Computed values

DFT-PBEsol run on Sr2TiPbO6 (#123) finished: lowest ω_opt(Γ) (< 0 if imaginary) = -229.6 cm^-1
PET-MAD-S 1.6 (machine-learned potential) run on CsAuAgCl3 (Ama2) finished: lowest ω_opt(Γ) (< 0 if imaginary) = -26.12 cm^-1
DFT-PBE run on ordered Cd0.5Hg0.5S (#160) finished: lowest ω_opt(Γ) (< 0 if imaginary) = 31.63 cm^-1
DFT (LDA) run on MoP (P63/mmc) finished: lowest ω_opt(Γ) (< 0 if imaginary) = 182.7 cm^-1
DFT-PBE run on PbSnO2S (#123) finished: lowest ω_opt(Γ) (< 0 if imaginary) = -145.2 cm^-1
DFT-PBEsol run on rhombohedral BaTiO3 (#160), +3% biaxial strain in the (0001) plane finished: lowest ω_opt(Γ) (< 0 if imaginary) = 137.5 cm^-1, mean clamped-ion dielectric constant = 5.603, mean long-wavelength refractive index = 2.367, refractive index difference ne − no = -0.171 [expt.: unstrained BaTiO3 (P4mm): electronic permittivity 5.76 (square of refractive index), size of the birefringence 0.07 (single crystal); unstrained BaTiO3 (perovskite): refractive index 2.4 (optical)]
DFT-PBEsol run on ordered Sc0.75Al0.25N (#47), +0.75% biaxial strain in the (100) plane (remark: doubtful: two programs disagree under PBEsol) finished: lowest ω_opt(Γ) (< 0 if imaginary) = 57.80 cm^-1
DFT-PBEsol run on AlN (Fm-3m), -3% biaxial strain in the (001) plane finished: lowest ω_opt(Γ) (< 0 if imaginary) = 368.5 cm^-1
MACE-MPA-0 (machine-learned potential) run on In2GaP3 (#119), on the lattice of In2GaAs3 finished: lowest ω_opt(Γ) (< 0 if imaginary) = 72.89 cm^-1
PET-OMat-S (machine-learned potential) run on hcp Y (P63/mmc), +1.5% uniaxial strain along [11-20] finished: lowest ω_opt(Γ) (< 0 if imaginary) = 78.55 cm^-1
GFN1-xTB (tight binding) run on PbSi5N8 (#216) finished: lowest ω_opt(Γ) (< 0 if imaginary) = 163.4 cm^-1
DFT-PBE run on AuSbSeTe (#156), on the lattice of AgSbSeTe finished: lowest ω_opt(Γ) (< 0 if imaginary) = 24.59 cm^-1
EAM (force field) run on Pt3Au (Pm-3m) finished: lowest ω_opt(Γ) (< 0 if imaginary) = 85.78 cm^-1
PET-OMAD-S (machine-learned potential) run on MnP-type PtSi, +1% biaxial strain in the (001) plane finished: lowest ω_opt(Γ) (< 0 if imaginary) = -28.44 cm^-1
DFT-PBEsol run on ordered Sc0.25In0.25Al0.5N (#156), at 3 GPa finished: lowest ω_opt(Γ) (< 0 if imaginary) = 72.30 cm^-1, mean clamped-ion dielectric constant = 5.923, mean long-wavelength refractive index = 2.434
PET-OMat-S (machine-learned potential) run on YRu2Si2 (#139), at 12 GPa finished: lowest ω_opt(Γ) (< 0 if imaginary) = 156.7 cm^-1